2H-tin(IV) sulfide in #164 was studied in PBE+D3(BJ)+SOC (remark: doubtful: it includes the strain energy of another functional's geometry), where its total-energy difference E − E_Fd-3m equals -5.30 meV per atom.